Simulation summary

| Formula | System | Method | Remark | Dopant-induced energy shift of the lowest-lying state split from the valence-band edge [eV] | Spectral weight w of the lowest-lying state split from the VB edge [%] | Doping-induced shift of the second-lowest sublevel of the split valence band edge [eV] | Spectral weight of the second-lowest sublevel of the split valence band edge [%] |
|---|---|---|---|---|---|---|---|
| InAs (F-43m) with Cl on 6.25% of the As sites (1.1×10²¹ cm⁻³) | periodic array of neutral dopants, at the undoped r2SCAN+rVV10 lattice, site symmetry mm2, no spin-orbit coupling | TASK on r²SCAN geometries | not checked against measurements; the host is distorted throughout the cell | -0.215 | 51 | 0.058 | 28 |
| 2H-MoS2 (P63/mmc) with C on 2.08% of the S sites (7.7×10²⁰ cm⁻³) | bulk layered crystal, periodic array of neutral dopants, at the undoped r2SCAN+rVV10 lattice, no spin-orbit coupling | LAK on r²SCAN+rVV10 geometries | not checked against measurements; the valence band edge is ill-defined | -0.195 | 71 | 0.531 | 24 |